DFT results

crystal, symmetry, functional, remark, energy of mixing from GaO and AlO in the Immm structure [meV/atom]
AlGaO2, Imm2, LDA, doubtful: it includes the strain energy of another functional's geometry, -48.67